DFT results

| formula | space group | system | functional | remark | total-energy difference E − E(ordered C2/m) [meV/atom] |
|---|---|---|---|---|---|
| PtSSe | P-1 | P-1 order with 54% unlike pairs | LDA | doubtful: it includes the strain energy of another functional's geometry | -1.021 |
| HfTiN2 | C2/m | R-3m order | TPSS | doubtful: it includes the strain energy of another functional's geometry | -0.876 |
| YScIn2N4 | P1 | - | PBE | - | 11.04 |
| FePb2TaO6 | Pmna | - | PBEsol | not the ground state; doubtful | -14.13 |
| ZnMgO2 | R-3m | - | LDA | doubtful: it includes the strain energy of another functional's geometry | 2.928 |
| Pb4AsTe2Br | P1 | P1 order | PBE | - | -0.962 |
| YLaN2 | P-1 | - | PBE | - | 6.004 |
| InSn | P4/mmm | - | r²SCAN | doubtful: it includes the strain energy of another functional's geometry | 5.442 |
| Pb3Se2Te | C2/m | Immm order | rev-vdW-DF2 | doubtful: it includes the strain energy of another functional's geometry | 5.423 |
| NbLiSe3 | C2 | - | PET-MAD-S 1.6 (machine-learned potential) | - | 63.30 |
| Mo3WN4 | Fmm2 | - | SCAN | doubtful: it includes the strain energy of another functional's geometry | -0.375 |
| ZrCaNa2O4 | P1 | - | r²SCAN | doubtful: it includes the strain energy of another functional's geometry | 9.834 |
| Pb2STe | C2 | - | PBEsol | - | 2.820 |